DFT results

Within DFT (PBE), MnN₄Sc₂Si [P6̄m2] is found to have a total magnetic moment per atom of 0.53 μ_B/atom. Within DFT (LDA), Cr₂O₃S₃Y₂ [P4̄m2] (in the unit cell of Y₂Ti₂O₃S₃) (remark: doubtful) is found to have a total magnetic moment per atom of 0.58 μ_B/atom. Within DFT (LDA), CoCuNb [Imma] ((001) in-plane biaxial strain of -1.6%) is found to have a total magnetic moment per atom of 0.00 μ_B/atom. GdNaO₆Ti₂ [Pmn2₁] was studied in PBE+U, where its total magnetic moment per atom equals 0.70 μ_B/atom. Within DFT (PBEsol), CrHf₄N₆Nb [P3̄m1] (-1.2% strain applied along the [0001] axis) is found to have a total magnetic moment per atom of 0.14 μ_B/atom. Within DFT (LDA), Fe₃Mn [P4/mmm] ((110) in-plane biaxial strain of +1%) is found to have a total magnetic moment per atom of 1.80 μ_B/atom. Within DFT (PBE), LiPrTl₂ [R3̄m] ((101̄0) in-plane biaxial strain of -1.2%) is found to have a total magnetic moment per atom of 0.00 μ_B/atom. cubic NiO₆Sr₂W [Fm3̄m] ((111) in-plane biaxial strain of -2.4%) was studied in DFT (LDA), where its total magnetic moment per atom equals 0.20 μ_B/atom. CdNi₃O₁₂Sn₄ [Im3̄] was studied in DFT (r2SCAN), where its total magnetic moment per atom equals 0.30 μ_B/atom. Within DFT (PBEsol), BiO₆Ru₂Ti [R3] ((112̄0) in-plane biaxial strain of +1%) is found to have a total magnetic moment per atom of 0.10 μ_B/atom. Fe₃Ni₂Pt [P3m1] was studied in DFT (r2SCAN), where its total magnetic moment per atom equals 1.76 μ_B/atom. Within DFT (PBE), Ca₂FeSi₃ [P6/mmm] is found to have a total magnetic moment per atom of 0.46 μ_B/atom.